compound & symmetry & functional & remark & bulk over shear modulus & longitudinal sound speed [km/s] & transverse sound speed [km/s] & mean sound speed [km/s] & Debye temperature [K] & minimum lattice thermal conductivity [W/(m K)] \\
\hline
Y6TiBi2 & P-62m & r2SCAN+rVV10 & metallic, and in good metals electrons carry most of the heat & 1.69 & 3.98 & 2.29 & 2.54 & 245 & 0.50 \\
F₁₆Sn₇ & No. 15 & r2SCAN+rVV10 & - & 1.82 & 2.83 & 1.59 & 1.77 & 207 & 0.52 \\
Cu₃F₆KO₈P₃ & No. 15 & r²SCAN & - & 2.18 & 3.97 & 2.12 & 2.37 & 299 & 0.82 \\
C₂H₁₀MoN₂O₁₀S₂ & No. 15 & r2SCAN+U+rVV10 & - & 1.78 & 4.47 & 2.53 & 2.82 & 404 & 1.2 \\
AlFe₄Hf & No. 216 & r²SCAN & metallic, and in good metals electrons carry most of the heat & 1.70 & 5.22 & 3.00 & 3.33 & 418 & 1.1 \\
NaFeO2 & Pna21 & r2SCAN+U & - & 2.66 & 5.82 & 2.91 & 3.27 & 408 & 1.1 \\
MgRh4Ge6 & I-42m & r²SCAN & metallic, and in good metals electrons carry most of the heat & 2.11 & 5.52 & 2.98 & 3.32 & 384 & 0.96 \\
AgCsO₆P₂ & No. 14 & r²SCAN & - & 2.75 & 3.67 & 1.82 & 2.04 & 238 & 0.63 \\
MgZr5In3 & P63/mcm & r²SCAN & metallic, and in good metals electrons carry most of the heat & 1.79 & 4.96 & 2.81 & 3.13 & 331 & 0.75 \\
AlHf₃N₂ & No. 194 & r²SCAN & metallic, and in good metals electrons carry most of the heat & 1.38 & 5.75 & 3.49 & 3.86 & 474 & 1.2 \\
DyZnPO & R-3m & r²SCAN & - & 1.76 & 5.29 & 3.01 & 3.35 & 393 & 0.98 \\
FO₄SeY & No. 12 & r²SCAN & - & 2.46 & 5.35 & 2.75 & 3.08 & 374 & 1.0 \\
BaCrO₆Te & No. 5 & r²SCAN & - & 2.63 & 5.39 & 2.70 & 3.03 & 368 & 1.0 \\
MgO₁₃Te₆ & No. 148 & r²SCAN & - & 1.34 & 4.04 & 2.47 & 2.73 & 334 & 0.84 \\
Au₂BaS₄Si & No. 23 & r2SCAN+rVV10 & - & 3.10 & 3.06 & 1.45 & 1.63 & 169 & 0.40 \\
OSb₂Sr₂Zn₂ & No. 194 & r²SCAN & - & 1.59 & 4.27 & 2.50 & 2.77 & 285 & 0.62 \\